Simulation summary

DFT (r2SCAN) gives ZrVCo (space group Imma, no. 74) a mean distance from Zr to its 15 nearest neighbours of 2.966 Å.